{"compound": "WSTe on PdS2", "method": "r2SCAN+rVV10", "binding energy [meV/Å²]": 17.05, "spacing [Å]": 3.494, "interface dipole [eV]": -0.08}